Calculated properties

crystal, case, method, remark, result
complexation equilibrium [Zn(H2O)6]²⁺ + H2NSO3⁻ ⇌ [Zn(H2NSO3)(H2O)5]⁺ + H2O in water, "ligand, in any protonation state: sulfamate", PBE0-D3(BJ)/SMD//B3LYP-D4 with no outer waters, the same calculation in ωB97M-V/SMD missed its lab check; the method's mean absolute error on like measurements is 8.8 log units, log10 of the binding constant at 25 °C 2.9
aqueous equilibrium [PbCl2(H2O)] + Cl⁻ ⇌ [PbCl3(H2O)]⁻, -, ωB97M-V/SMD//B3LYP-D4 with 12 explicit outer waters, this method missed its lab check; the method's mean absolute error on like measurements is 1.8 log units, log10 of the binding constant at 25 °C -0.6; standard Gibbs energy of reaction at 25 °C 3.2 kJ/mol
anation of [VOF3(H2O)]⁻ by F⁻ to [VOF4]²⁻ in aqueous media (leaving group H2O), -, ωB97M-V/SMD//B3LYP-D4 with no outer waters, this method missed its lab check; the method's mean absolute error on like measurements is 8.1 log units, log10 of the binding constant at 25 °C 11.5; standard Gibbs energy of reaction at 25 °C -65.5 kJ/mol
addition of one C2H4NO2⁻ ligand to [Ni(C2H4NO2)(H2O)4]⁺ in water to form neutral [Ni(C2H4NO2)2(H2O)2] with loss of 2 H2O, "ligand, in any protonation state: glycinate", LC-ωPBE-D3(BJ)/SMD//B3LYP-D4 with no outer waters, the same calculation in ωB97M-V/SMD missed its lab check; the method's mean absolute error on like measurements is 8.8 log units, log10 of the binding constant at 25 °C 12.0
the aqueous equilibrium [In(H2O)6]³⁺ + C3H10N2 ⇌ [In(C3H11N2)(OH)(H2O)4]³⁺ + H2O, "ligand, in any protonation state: 1,3-diaminopropane", r2SCAN-D4/SMD//B3LYP-D4 with 12 explicit outer waters, the same calculation in ωB97M-V/SMD missed its lab check; the method's mean absolute error on like measurements is 1.9 log units, log10 of the binding constant at 25 °C 12.2
substitution of NH3 for H2O in aqueous [Zn(NH3)2(H2O)4]²⁺ to form [Zn(NH3)3(H2O)3]²⁺, -, ωB97M-V/C-PCM//B3LYP-D4 with no outer waters, the same calculation in ωB97M-V/SMD missed its lab check, log10 of the binding constant at 25 °C 4.2
the aqueous equilibrium [Zn(H2O)6]²⁺ + C2H3N3 ⇌ [Zn(C2H3N3)(H2O)5]²⁺ + H2O, "ligand, in any protonation state: 1,2,4-triazole", r2SCAN-D4/SMD//B3LYP-D4 with 12 explicit outer waters, the same calculation in ωB97M-V/SMD missed its lab check; the method's mean absolute error on like measurements is 1.9 log units, log10 of the binding constant at 25 °C 3.0
complexation equilibrium [Mn(H2O)6]²⁺ + NO3⁻ ⇌ [Mn(NO3)(H2O)5]⁺ + H2O in water, "ligand, in any protonation state: nitrate", PBE0-D3(BJ)/SMD//B3LYP-D4 with no outer waters, the same calculation in ωB97M-V/SMD missed its lab check; the method's mean absolute error on like measurements is 8.8 log units, log10 of the binding constant at 25 °C 1.5
the aqueous equilibrium [VOF4(H2O)]²⁻ + F⁻ ⇌ [VOF5]³⁻ + H2O, -, PBE0-D3(BJ)/SMD//B3LYP-D4 with 12 explicit outer waters, the same calculation in ωB97M-V/SMD missed its lab check; the method's mean absolute error on like measurements is 2.2 log units, log10 of the binding constant at 25 °C -4.8
reaction [Fe(H2O)6]³⁺ + C2H3N3 ⇌ [Fe(C2H3N3)(H2O)5]³⁺ + H2O in aqueous solution, "ligand, in any protonation state: 1,2,3-triazole", ωB97M-V/SMD//B3LYP-D4 with no outer waters, this method missed its lab check; the method's mean absolute error on like measurements is 8.1 log units, log10 of the binding constant at 25 °C 1.1; standard Gibbs energy of reaction at 25 °C -6.5 kJ/mol
the aqueous equilibrium [Al(H2O)6]³⁺ + HO2⁻ ⇌ [Al(HO2)(H2O)5]²⁺ + H2O, "ligand, in any protonation state: peroxide", ωB97M-V/SMD//B3LYP-D4 with 12 explicit outer waters plus a DLPNO-CCSD(T) correction found without them, the same calculation in ωB97M-V/SMD missed its lab check; the method's mean absolute error on like measurements is 2.3 log units, log10 of the binding constant at 25 °C 7.3
the aqueous equilibrium [Zn(H3SiO4)(H2O)5]⁺ + H3SiO4⁻ ⇌ [Zn(H3SiO4)2(H2O)3] + 2 H2O, "ligand, in any protonation state: silicate", ωB97M-V/SMD//B3LYP-D4 with 12 explicit outer waters, this method missed its lab check; the method's mean absolute error on like measurements is 1.8 log units, log10 of the binding constant at 25 °C 2.8; standard Gibbs energy of reaction at 25 °C -16.2 kJ/mol